Pt2Ga3 (space group P-3m1), neutral Ga vacancy (6-fold site), 30-atom cell by DFT-r2SCAN → mean outward shift of the defect site's first shell of neighbours 0.004 Å, largest shift of a host atom 0.136 Å
h-magnesium monoxide, neutral Mg-site vacancy, simulation box of 32 atoms by DFT-PBE → mean outward shift of the defect site's first shell of neighbours 0.120 Å, largest shift of a host atom 0.152 Å
A15 Mo3Ga, neutral Mo-site vacancy, simulation box of 32 atoms by DFT-PBE → mean outward shift of the defect site's first shell of neighbours -0.014 Å, largest shift of a host atom 0.089 Å
CdInAlO4 (space group R3m, no. 160), neutral Cd-site vacancy, simulation box of 28 atoms by DFT-PBE → mean outward shift of the defect site's first shell of neighbours 0.044 Å, largest shift of a host atom 0.127 Å
RuNiAl2 (space group P4/mmm), neutral Ni vacancy, under -3% of biaxial strain in the (001) plane, 32-atom cell by DFT-PBEsol → mean outward shift of the defect site's first shell of neighbours -0.040 Å, largest shift of a host atom 0.052 Å
InGa2AlP4 (space group Amm2), neutral P-on-In antisite, 32-atom cell by DFT-r2SCAN → mean outward shift of the defect site's first shell of neighbours -0.080 Å, largest shift of a host atom 0.142 Å
YSc4N5 (space group Immm, no. 71), neutral N-site vacancy (site 1 of 3), simulation box of 30 atoms by DFT-PBE → mean outward shift of the defect site's first shell of neighbours 0.105 Å, largest shift of a host atom 0.116 Å
Si4Ge3C (space group P-42m, no. 111), neutral Ge-site vacancy (site 2 of 2), biaxially strained by -3% in the (001) plane, cell of 32 atoms by DFT-PBEsol → mean outward shift of the defect site's first shell of neighbours -0.552 Å, largest shift of a host atom 0.609 Å
PtSSe (space group P3m1), neutral Se vacancy (site 2 of 2), 24-atom cell by PBE+D3(BJ) → mean outward shift of the defect site's first shell of neighbours 0.001 Å, largest shift of a host atom 0.034 Å
LiInTe2 (space group P3m1), neutral Li-on-In antisite, 36-atom cell by DFT-PBE → mean outward shift of the defect site's first shell of neighbours -0.047 Å, largest shift of a host atom 0.271 Å
HfZr3Nb2N6 (space group P-6m2, no. 187), neutral Zr antisite on the Hf site, simulation box of 48 atoms by DFT-r2SCAN → mean outward shift of the defect site's first shell of neighbours 0.019 Å, largest shift of a host atom 0.019 Å
InGa7N8 (space group P3m1), neutral In-on-Ga antisite (site 7 of 7), 48-atom cell by DFT (LDA) → mean outward shift of the defect site's first shell of neighbours 0.156 Å, largest shift of a host atom 0.160 Å
TaMoS2Se2 (space group P3m1, no. 156), neutral Ta-site vacancy, simulation box of 24 atoms by PBE+D3(BJ) → mean outward shift of the defect site's first shell of neighbours 0.026 Å, largest shift of a host atom 0.138 Å
TaNb2Al9 (space group Immm, no. 71), neutral Nb-site vacancy, simulation box of 36 atoms by DFT-r2SCAN → mean outward shift of the defect site's first shell of neighbours -0.028 Å, largest shift of a host atom 0.120 Å
C14 Mg2Y (space group P6_3/mmc, no. 194), neutral Mg-site vacancy (site 1 of 2), simulation box of 36 atoms by DFT-r2SCAN (remark: doubtful: the result may have an error that comes from the set-up or the analysis) → mean outward shift of the defect site's first shell of neighbours -0.055 Å
NbRu2Al (space group Fm-3m, no. 225), neutral Al antisite on the Ru site, simulation box of 32 atoms by DFT-r2SCAN → mean outward shift of the defect site's first shell of neighbours 0.037 Å, largest shift of a host atom 0.043 Å
W3Mo (space group Cmmm), neutral Mo vacancy, 36-atom cell by DFT-PBE → mean outward shift of the defect site's first shell of neighbours -0.009 Å, largest shift of a host atom 0.023 Å
H4PF (space group P6_3mc, no. 186), neutral H-site vacancy (next to 1 P), simulation box of 36 atoms by DFT-PBEsol → mean outward shift of the defect site's first shell of neighbours -0.075 Å, largest shift of a host atom 0.289 Å
In2PSb (space group P-4m2), neutral In-on-Sb antisite, 32-atom cell by DFT-PBEsol → mean outward shift of the defect site's first shell of neighbours -0.016 Å, largest shift of a host atom 0.197 Å
ordered Ta0.2Nb0.8N (space group P-6m2, no. 187), neutral N-site vacancy (site 2 of 3), simulation box of 40 atoms by DFT-PBE → mean outward shift of the defect site's first shell of neighbours 0.015 Å, largest shift of a host atom 0.022 Å
barium aluminum tantalate (space group Fm-3m, no. 225), neutral Al-site vacancy, simulation box of 40 atoms by DFT-PBEsol → mean outward shift of the defect site's first shell of neighbours 0.091 Å, largest shift of a host atom 0.091 Å
HfZr2TiO8 (space group Cm, no. 8), neutral O-site vacancy (site 7 of 8), simulation box of 36 atoms by DFT-r2SCAN → mean outward shift of the defect site's first shell of neighbours 0.024 Å, largest shift of a host atom 0.100 Å
SnBiSbTe4 (space group R3m, no. 160), neutral Te-site vacancy (next to 3 Sb and 3 Sn), simulation box of 28 atoms by rev-vdW-DF2 → mean outward shift of the defect site's first shell of neighbours -0.134 Å, largest shift of a host atom 0.235 Å
GeSi2N4 (space group P21/m), neutral N vacancy (site 1 of 4), 28-atom cell by DFT-PBEsol → mean outward shift of the defect site's first shell of neighbours -0.100 Å, largest shift of a host atom 0.150 Å